Simulation summary

harmonic transition-state theory on RPBE//rev-vdW-DF2 run on CH3CO* → CH3C* + O* on Ru(10-15) finished: lg(k_fwd/s⁻¹) at 200 °C = 4.7, lg(k_fwd/s⁻¹) at 300 °C = 6.1, lg(k_fwd/s⁻¹) at 400 °C = 7.1, log10 k_b (s⁻¹ per site, unit coverages) at 300 °C = -1.6
harmonic transition-state theory on RPBE//rev-vdW-DF2 run on dissociation of cyclo[CH2CH2CHCHCH]* into CpH* and H* on the Mo(111) surface finished: lg(k_fwd/s⁻¹) at 200 °C = 11.4, lg(k_fwd/s⁻¹) at 300 °C = 11.7, lg(k_fwd/s⁻¹) at 400 °C = 11.9, log10 k_b (s⁻¹ per site, unit coverages) at 300 °C = 8.2